Calculations on the etch step (*O)2SiF2 + HCl(g) → (*O)SiClF2 + *OH (HCl breaking the Si-O back bond; once the site has reacted with 1 HF) on amorphous SiO2 surface with 1.4 free OH/nm² (1.45 nm² slab cell, reaction at the Si with starting bonds of 1.58 and 1.58 Å to F and 1.59 and 1.61 Å to O, of which the 1.59 Å one is cleaved) with r2SCAN+rVV10 (remark: one patch of a glass that a learned potential made; one site of one small amorphous model; the surface is metastable, as it has a lower form) yield a newly formed Si–Cl bond distance in the product state of 1.98 Å and a newly formed O–H bond distance in the product state of 0.96 Å.